Computed values

PBEsol gives the gadolinium vanadium oxide GdVO$_3$ [Pm-3m, cubic] (lattice fixed to that of PrVO$_3$) a calculated band-gap energy of 0.00 eV.
HSE06 gives the strontium oxide SrO$_3$ [P-42$_1$m, tetragonal] an atomic volume of 12.6 Å^3/atom.